Simulation summary

1. ordered Hf0.5Zr0.5O2 in P-4m2, No. 115: DFT (PBEsol) static dielectric constant ε_0 55; vs measured: Hf0.5Zr0.5O2 (alloy, Pca21): static permittivity = 33.66 (at 100 kHz, 12 nm ALD ferroelectric film between TiN electrodes, annealed at 500 °C, from butterfly-shaped voltage sweep, capacitance-voltage)
2. LaYO3 in P-3m1: DFT (LDA) static dielectric constant ε_0 22; vs measured: LaYO3 (Pnma): static permittivity = 29 (film, La2O3 and Y2O3 combined 1:1)